First-principles data

Within one-shot HSE06 on r2SCAN+rVV10 orbitals and geometries, a free-standing (10-10) La2O3 slab (hexagonal, P-3m1) comprising 4 cation layers (indexed using lattice parameters 3.9, 3.9 and 6.1 Å, 2×1 simulation cell, 2 H2O per 48 Å² added to each of the two surfaces) (remark: not checked against measurements) is found to have an energy relative to bulk hexagonal (P-3m1) phase and free H2O at 0 K of -23.9 meV per cation.